DFT results

bare β-Ga2O3(010), Cl atom (bonded to 2 Ga of the surface) of the adsorbed product of the step TiCl4 → TiCl3* + Cl*, coverage 0.73 per nm² by r²SCAN+rVV10 (remark: the surface is metastable, as it has a lower form; the product may have lower forms) => length of the shortest bond from chlorine to surface gallium 2.31 Å, length of the longest bond from chlorine to surface gallium 2.38 Å, z coordinate relative to the highest non-hydrogen atom of the slab without adsorbate 1.5 Å